TiSnNbS6 (Cm)
functional: HISS
near-Fermi-level density of states (DOS, window half-width ≈ 0.4 eV): 0.255 states/eV per atom

intermetallic TiCu2Al (P2/m), neutral antisite Ti on the Al sublattice (Ti_Al), 36-atom cell
functional: r²SCAN
near-Fermi-level density of states (DOS, window half-width ≈ 0.4 eV): 0.782 states/eV per atom

yttrium nickel silicide (YNi3Si2) (P63/mmc)
functional: HSE06
near-Fermi-level density of states (DOS, window half-width ≈ 0.4 eV): 0.400 states/eV per atom

Ge5Si3C6 (P1), neutral Ge interstitial, 28-atom cell
functional: PBEsol
near-Fermi-level density of states (DOS, window half-width ≈ 0.4 eV): 0.112 states/eV per atom

intermetallic Au2Al (Cmc21), neutral missing Au atom (V_Au) (10-fold site), 36-atom cell
functional: r²SCAN
near-Fermi-level density of states (DOS, window half-width ≈ 0.4 eV): 0.288 states/eV per atom

LaCuCoP2 (I-4m2), Lu substituting for La, 1 in 5
functional: PBEsol
near-Fermi-level density of states (DOS, window half-width ≈ 0.4 eV): 0.513 states/eV per atom

Mg6Rh2Pt (P-3m1), Ir substituting for Pt, 1 in 4
functional: PBEsol
near-Fermi-level density of states (DOS, window half-width ≈ 0.4 eV): 0.316 states/eV per atom

ZrCoC (P-62m)
functional: vdW-DF-cx
near-Fermi-level density of states (DOS, window half-width ≈ 0.4 eV): 0.586 states/eV per atom
spin polarization near the Fermi level: -1.77 %
highest spin magnetic moment among all atomic sites: 0.734 μ_B

intermetallic HfTiIr4Zn2 (P4/mmm), neutral antisite Ti on the Ir sublattice (Ti_Ir), 32-atom cell
functional: r2SCAN+SOC
near-Fermi-level density of states (DOS, window half-width ≈ 0.4 eV): 0.333 states/eV per atom

Mo2Zn9Al3 (P-3m1), neutral Zn vacancy (next to 2 Mo and 8 Zn), 42-atom cell
functional: HISS
near-Fermi-level density of states (DOS, window half-width ≈ 0.4 eV): 0.172 states/eV per atom

PuNiGa (P31m)
functional: rVV10
remark: not the ground state
near-Fermi-level density of states (DOS, window half-width ≈ 0.4 eV): 1.995 states/eV per atom
spin polarization near the Fermi level: 71.50 %
highest spin magnetic moment among all atomic sites: 4.907 μ_B

intermetallic Ta7Mo (Pmmm), vanadium at the Ta position (site 4 of 5), 1 in 28
functional: r²SCAN
near-Fermi-level density of states (DOS, window half-width ≈ 0.4 eV): 1.121 states/eV per atom

Sc4IrPt2Zn (R-3m)
functional: r²SCAN
near-Fermi-level density of states (DOS, window half-width ≈ 0.4 eV): 0.518 states/eV per atom

V5Mo7 (C2/m)
functional: r2SCAN+SOC
near-Fermi-level density of states (DOS, window half-width ≈ 0.4 eV): 0.680 states/eV per atom

indium tin selenide (InSnSe3) (P-1), neutral missing Se atom (V_Se) (next to 2 In and 1 Sn), 30-atom cell
functional: PBEsol
remark: doubtful: the average over energy may be far from the value at the Fermi level itself, and can even change the other way
near-Fermi-level density of states (DOS, window half-width ≈ 0.4 eV): 0.198 states/eV per atom

Ta3Mo3Al2C4 (P-3m1), neutral Ta vacancy (3-fold site), 48-atom cell
functional: HLE17
remark: doubtful: the cells may differ in a second way, such as a distortion that only some of them made, so their differences needn't come from the stated change
near-Fermi-level density of states (DOS, window half-width ≈ 0.4 eV): 0.488 states/eV per atom

lanthanum ruthenium iridium phosphide (LaRuIrP2) (P4/nmm), neutral H in an interstitial position (H_i), 30-atom cell
functional: r²SCAN
near-Fermi-level density of states (DOS, window half-width ≈ 0.4 eV): 0.333 states/eV per atom

intermetallic Zn2Ga3Al6 (R-3m), neutral missing Ga atom (V_Ga) (site 1 of 2), 44-atom cell
functional: PBEsol
near-Fermi-level density of states (DOS, window half-width ≈ 0.4 eV): 0.361 states/eV per atom

2Ha-TaSe2, Sb at the Se position (Sb_Se), 1 in 16
functional: LDA
remark: doubtful: the cells may differ in a second way, such as a distortion that only some of them made, so their differences needn't come from the stated change
near-Fermi-level density of states (DOS, window half-width ≈ 0.4 eV): 0.691 states/eV per atom

tungsten titanium oxide (WTiO4) (Pmc21)
functional: r²SCAN
near-Fermi-level density of states (DOS, window half-width ≈ 0.4 eV): 0.467 states/eV per atom

intermetallic TaFePt14 (P4/mmm), neutral C in an interstitial position (C_i), 32-atom cell
functional: LDA
near-Fermi-level density of states (DOS, window half-width ≈ 0.4 eV): 0.897 states/eV per atom
spin polarization near the Fermi level: -4.10 %
total magnetization of the cell: 8.269 μ_B
highest spin magnetic moment among all atomic sites: 3.195 μ_B

D022 Al3V
functional: rev-vdW-DF2
near-Fermi-level density of states (DOS, window half-width ≈ 0.4 eV): 0.291 states/eV per atom

intermetallic Sc3Co2Ni7 (C2/m)
functional: optB88-vdW
near-Fermi-level density of states (DOS, window half-width ≈ 0.4 eV): 1.035 states/eV per atom
spin polarization near the Fermi level: -30.91 %
highest spin magnetic moment among all atomic sites: 1.206 μ_B

intermetallic Sc8Ta (I4/mmm), neutral missing Sc atom (V_Sc) (next to 11 Sc and 1 Ta), 27-atom cell
functional: rev-vdW-DF2
near-Fermi-level density of states (DOS, window half-width ≈ 0.4 eV): 1.570 states/eV per atom

lanthanum gold arsenide (LaAu3As2) (P-1)
functional: HSE06
near-Fermi-level density of states (DOS, window half-width ≈ 0.4 eV): 0.114 states/eV per atom

intermetallic BaIrIn2 (R3m), Zn at the In position (Zn_In) (site 2 of 2), 1 in 16
functional: HSE06
near-Fermi-level density of states (DOS, window half-width ≈ 0.4 eV): 0.454 states/eV per atom

YMnCrSi2 (I-4m2), La substituting for Y, 1 in 5
functional: r²SCAN
near-Fermi-level density of states (DOS, window half-width ≈ 0.4 eV): 0.467 states/eV per atom
spin polarization near the Fermi level: 6.50 %
total magnetization of the cell: 1.764 μ_B
highest spin magnetic moment among all atomic sites: 3.236 μ_B

intermetallic Sc5Sn3 (P63/mcm)
functional: r²SCAN
near-Fermi-level density of states (DOS, window half-width ≈ 0.4 eV): 0.669 states/eV per atom

lautite (CuAsS)
functional: WC
near-Fermi-level density of states (DOS, window half-width ≈ 0.4 eV): 0.082 states/eV per atom

Sr2Au4InGa3 (P-4m2), neutral Sr vacancy, 30-atom cell
functional: HSE06
near-Fermi-level density of states (DOS, window half-width ≈ 0.4 eV): 0.385 states/eV per atom

intermetallic MgSc2Zr (P4/mmm)
functional: PBEsol
near-Fermi-level density of states (DOS, window half-width ≈ 0.4 eV): 1.089 states/eV per atom

yttrium copper phosphide (Y2Cu2P3) (P-1)
functional: PBEsol
near-Fermi-level density of states (DOS, window half-width ≈ 0.4 eV): 0.170 states/eV per atom